[the Boltzmann equation for a metal (on r²SCAN's electron-phonon coupling, with PBEsol's spin-orbit correction)] PtTeSe (space group P3m1), spin-orbit: if heavy (remark: relaxed again to a c axis 7% longer than its try's): phonon-limited electrical resistivity at 300 K (r2SCAN, including any spin-orbit correction) = 51.06 μΩ cm, r2SCAN electron mean free path at 300 K, including any spin-orbit correction = 9.4 nm